A surface Hf atom (bonded to 6 O, and to N of the adsorbate; 1.5 Å below the adsorbate-free surface's top heavy atom) beside the adsorbed product of the step O-H* + O-Hf(NEt2)3* → (O)2Hf(NEt2)2* + HNEt2 (earlier: Hf(NEt2)4 binds at O-H and loses NEt2 as HNEt2) on hydroxylated monoclinic HfO2(-111), with 2.3 terminal OH and 2.3 bridging OH per nm² (coverage 0.76 per nm²) was studied in HSE06 ΔSCF on r2SCAN+rVV10 geometries (remark: its lab check passed, but had no case like this; its calibration, in a metal, may not carry over; the product may have lower forms; less sure for a transition metal in a compound), where its binding energy Eb of the hafnium 4f7/2 level with respect to the vacuum level of the surface without adsorbates (calibrated to one measured line) equals 21.14 eV.